SrRhCuSb2 [P4/nmm] by r²SCAN => CIELAB lightness L* 65, colour parameter a* 16, CIELAB yellow-blue coordinate b* 8, CIELAB chroma 18
Mg11Pd4Au9 [Cmmm] by r²SCAN => average Mg Bader charge 1.61 e, average Pd Bader charge -1.12 e, average Au Bader charge -1.47 e
Pd3PtGa [Pnma] by r²SCAN => CIELAB lightness L* 83, colour parameter a* 0.00, CIELAB yellow-blue coordinate b* 5, CIELAB chroma 5
Ag2HgRuF8 [P2/m] by HSE => computed electronic band gap 2.41 eV